Crystal, Symmetry, Case, Method, Remark, Magnetic moment [μ_B/atom]
RuCoCuAl, F-43m, -, DFT-r2SCAN, -, 0.5
Fe₂CoNi, "Pmma, #51", biaxially strained by +3% in the (010) plane, DFT-PBEsol, -, 1.8
FeGeO₃, "C2/c, #15", "(001) biaxial strain, ε_∥ = +3%, ε_⊥ = 0", HSE03, -, 0.8
B2 NiMn, "Pm-3m, #221", -, DFT-r2SCAN, -, 2.4
WVSeTe₃, "P3m1, #156", "(0001) biaxial strain, ε_∥ = +2.4%, ε_⊥ = 0", DFT (LDA), -, 0.1
MnIrSi, "Pnma, #62", with the lattice vectors of MnCoSi, DFT-PBEsol, -, 0.7
ordered Co₂Si₀.₇₅Ge₀.₂₅, "Pm, #6", antiferromagnetic order between adjacent (010) planes, DFT (LDA), -, 0.0
Ba₂CaCr₁₀Cd, "Immm, #71", -, DFT-PBE, -, 0.0
CoAgCuAl, "I-4m2, #119", biaxially strained by +2% in the (001) plane, r2SCAN+rVV10, -, 0.0
corundum V₂O₃, "R-3c, #167", biaxially strained by -2% in the (10-10) plane, DFT-r2SCAN, "doubtful: the cells may be in different spin or electronic states, so their differences needn't come from the stated change", 0.5
NiCd3, Pm-3m, on the lattice of PdCd3, DFT-PBE, -, 0.0
FeCoPd, P3m1, -, DFT (LDA), -, 1.6
Li₂CrOF₄, "Cmcm, #63", -, PBE+U, -, 0.2
VWSe₂Te₂, "P3m1, #156", -, PBE+D3(BJ), -, 0.1
BaCoF4, Cmc21, -0.5% biaxial strain in the (001) plane, DFT (LDA), -, 0.5
WVSe3Te, -, "sheet, on the lattice of WMoSe3Te", DFT-PBE, -, 0.1